Calculated properties

HfSSe (space group P-3m1) by vdW-DF3-opt2 -> ΔHf -1.56 eV per atom
InGaAl2Sb4 (space group C2/m) by GGA-PBEsol -> mean bond length at the Sb site for 6-fold coordination 2.898 Å
Mo2Zn (space group P-3m1) by HSE03 (remark: without LO-TO splitting) -> highest Γ-point phonon frequency 235 cm^-1
B5P2AsBi2 (space group C2), at 20 GPa by r²SCAN -> volume per atom 13.3 Å3/atom
NaSnH (space group P21/m) by r²SCAN -> volume per atom 21.5 Å3/atom
alpha′-Ag3In (space group Pm-3m), +1% uniaxial strain along [111], other dimensions held by WC (remark: doubtful: the k-mesh, or the interpolation on it, may be too coarse) -> E_strain 0.627 meV per atom, uniaxial stress (tension positive) 1.204 GPa
SrCaZr2O6 (space group Pmc21) by r²SCAN -> theoretical minimum direct band gap 4.464 eV
NiPtCu8 (space group P2/m) by GGA-PBEsol -> incompressibility 187 GPa
Al3PAs2 (space group Imm2), +1.5% biaxial strain in the (001) plane by PET-OMat-S (machine-learned potential) -> volume per atom 22.9 Å3/atom
Mg2CdZnSe4 (space group P-42m) by PBEsol+U (remark: without LO-TO splitting) -> highest Γ-point phonon frequency 291 cm^-1
Cd2Zn6S5Se3 (space group P3m1) by optB88-vdW -> hole conductivity effective mass (directional harmonic mean) 0.409 m_0
PbGeO4 (space group I-4m2) by HSE06 -> theoretical minimum direct band gap 1.910 eV
CuInPbTe3Se (space group P1) by PET-OMAD-S (machine-learned potential) -> volume per atom 30.5 Å3/atom
NaAlP2S6 (space group C2) by PET-MAD-S 1.6+D3(BJ) (machine-learned potential) -> incompressibility 30 GPa
K2SrSnS4 (space group I-42m) by HSE06 -> theoretical minimum direct band gap 3.538 eV
IrRhCdPb (space group F-43m) by GGA-PBEsol -> ΔHf 0.16 eV per atom
Nb3W5 (space group Im-3m) by GGA-PBEsol -> bulk resistivity at room temperature 3.7 uOhm cm
Ti4N3 (space group R-3m) by r²SCAN -> lattice constant a 2.992 Å, unit-cell edge length c 28.91 Å, crystallographic density Dx 5.190 g/cm³, mean nearest-neighbour distance 2.096 Å
Hf10PbSi (space group C2/m), on the lattice of Ti10PbSi by GGA-PBEsol (remark: doubtful: it relaxed to a cell whose proportions differ from the given one's by over 8%) -> density of states within about 0.4 eV of the Fermi energy 0.856 states/eV per atom
NaAlSe2O8 (space group C2/m) by SevenNet-0 (machine-learned potential) -> shear modulus (VRH average) 25.71 GPa, Hill-averaged Young's modulus 61.63 GPa, Poisson's ratio (Voigt–Reuss–Hill average) 0.199, longitudinal wave velocity of the polycrystalline aggregate 4.466 km s⁻¹, polycrystalline transverse sound velocity 2.739 km s⁻¹, Debye temperature from elastic wave velocities 377.4 K
NiRhAl3 (space group Cmcm) by TPSS (remark: doubtful: it includes the strain energy of another functional's geometry) -> energy relative to the composition-weighted average of Ni2Al3 and Rh2Al3 in their I4/mmm forms 15.42 meV per atom
Ba3GeO (space group Imma) by HISS+SOC -> volume per atom 30.8 Å3/atom
Mg4RhNi (space group P4/mmm) by GGA-PBEsol (remark: without LO-TO splitting) -> highest Γ-point phonon frequency 320 cm^-1
Pt3PdSi2 (space group C222) by r²SCAN -> lowest ω_opt(Γ) (< 0 if imaginary) 90.11 cm^-1
NaPbSeI (space group R3m) by rMS-RPBEl -> conduction-band effective mass 0.56 m_0
HfSnS2 (space group R-3m) by HISS -> lowest ω_opt(Γ) (< 0 if imaginary) 34.96 cm^-1
Ga2Al2PAs3 (space group Cm) by HSE06 -> theoretical band gap 1.77 eV
Lu2ScInO (space group P4/mmm) by r²SCAN -> density of states within about 0.2 eV of the Fermi energy 0.683 states/eV per atom
Pd5Sn (space group R32) by PET-OMat-S (machine-learned potential) -> shear modulus (VRH average) 37.07 GPa, Hill-averaged Young's modulus 102.6 GPa, stiffness matrix element C11 207.8 GPa, stiffness matrix element C12 141.4 GPa, stiffness matrix element C13 99.22 GPa, stiffness matrix element C33 233.7 GPa
ZnPbSn2P3Sb (space group P1), +0.5% biaxial strain in the (100) plane by PET-OMAD-S (machine-learned potential) -> lowest ω_opt(Γ) (< 0 if imaginary) 46.81 cm^-1
Al5NP3As (space group Imm2) by HSE06 -> theoretical minimum direct band gap 1.934 eV
Cd4SnSe5 (space group I4/mmm) by GGA-PBEsol -> density of states within about 0.2 eV of the Fermi energy 0.173 states/eV per atom, shear modulus (VRH average) 29.39 GPa, Hill-averaged Young's modulus 76.96 GPa, stiffness matrix element C11 101.8 GPa, stiffness matrix element C12 59.15 GPa, stiffness matrix element C13 38.77 GPa